Compound & Space group & Functional & Energy of formation [eV per atom] & expt. \\
\hline
Bi$_{7}$SbSe$_{12}$ & No. 6 & r2SCAN+D3(BJ) & -0.41 & - \\
Mo$_{2}$N (dimolybdenum nitride) & No. 194 & r2SCAN & -0.35 & Mo2N (phase not stated): formation enthalpy = -19.5 kcal/mol (298.15 K, combustion calorimetry) \\